Simulation summary

At the ωB97M-V/SMD//B3LYP-D4 level, the aqueous cleavage of the Si-Si bond of SiH(OSiH3)(SiH3)-SiH3 (a cluster model of silicon's native oxide) by OH⁻ with N(CH3)4⁺ (reactants plus 3 explicit H2O, preformed etchant complex conc. 1 M, associative mechanism) (remark: this method missed its lab check; the change with temperature is unreliable; rough, as its top isn't a saddle) shows a ΔG‡ at 80 °C (maximum rise in G from the reactants or any prior minimum) of 34.3 kJ mol⁻¹ and a lg(k/s⁻¹) per bond from Eyring theory at 80 °C and c(preassociated etchant) = 1 mol/L of 7.8.